First-principles data

Crystal; Space group; Case; Method; Result
alpha-tungsten monoboride; I4_1/amd; +1.6% biaxial (001) strain at constant perpendicular cell length; r2SCAN meta-GGA; "mean nearest-neighbour (NN) spacing 2.132 Å; distance from tungsten to the closest atom in its first coordination shell 2.353 Å; distance from W to its farthest first-shell neighbor 2.483 Å"
Sc2Ti2O7 (scandium titanium oxide); Fd-3m; using the Yb2Ti2O7 cell parameters; r2SCAN meta-GGA; "mean nearest-neighbour (NN) spacing 2.015 Å; ⟨d⟩ from the Sc site to its 8 NNs 2.350 Å"
HgAl2S4; I-4; on the lattice of HgGa2S4; r2SCAN meta-GGA; "mean nearest-neighbour (NN) spacing 2.304 Å; ⟨d⟩ from the Al site to its 4 NNs 2.260 Å"
dicesium oxide; R-3m; -3% biaxial (0001) strain at constant perpendicular cell length; DFT (PBE); "mean nearest-neighbour (NN) spacing 2.855 Å; distance from oxygen to the closest atom in its first coordination shell 2.855 Å; distance from O to its farthest first-shell neighbor 2.855 Å"
rock-salt TlBr; Fm-3m; +2.4% uniaxial strain along [001], other dimensions held; DFT (PBEsol); "mean nearest-neighbour (NN) spacing 3.280 Å; distance from thallium to the closest atom in its first coordination shell 3.280 Å; distance from Tl to its farthest first-shell neighbor 3.358 Å"
ZrBeSi; P63/mmc; -3% biaxial strain in the (11-20) plane, other dimensions held; DFT (PBEsol); "mean nearest-neighbour (NN) spacing 2.296 Å; distance from zirconium to the closest atom in its first coordination shell 2.691 Å; distance from Zr to its farthest first-shell neighbor 2.753 Å"
Sc4GaAlAs6 (scandium gallium aluminum arsenide); P3m1; using the In4GaAlAs6 cell parameters; DFT (PBEsol); "mean nearest-neighbour (NN) spacing 2.553 Å; ⟨d⟩ from the Sc site to its 4 NNs 2.602 Å"
RuFe3C4 (ruthenium iron carbide); R3; -2.25% biaxial (11-20) strain at constant perpendicular cell length; DFT-LDA; "mean nearest-neighbour (NN) spacing 1.870 Å; distance from ruthenium to the closest atom in its first coordination shell 1.944 Å; distance from Ru to its farthest first-shell neighbor 2.019 Å"
NaPdCdGa2; P4/nmm; on the lattice of SrPdCdGa2; DFT (PBEsol); "mean nearest-neighbour (NN) spacing 2.715 Å; ⟨d⟩ from the Na site to its 17 NNs 3.447 Å"
CoSO4; Cmcm; +2.4% biaxial strain in the (100) plane, other dimensions held; r2SCAN meta-GGA; "mean nearest-neighbour (NN) spacing 1.564 Å; distance from sulfur to the closest atom in its first coordination shell 1.462 Å; distance from S to its farthest first-shell neighbor 1.499 Å"
H2CdSnO4; Pm; on the lattice of H2CdGeO4; DFT (PBEsol); "mean nearest-neighbour (NN) spacing 1.411 Å; ⟨d⟩ from the Sn site to its 6 NNs 2.033 Å"
Sn2Ge2S4TeSe3; -; sheet, -1.6% biaxial strain in its plane; DFT (PBEsol); "mean nearest-neighbour (NN) spacing 2.514 Å; thickness between the outermost atoms 3.370 Å; distance from Ge to its farthest first-shell neighbor 2.732 Å"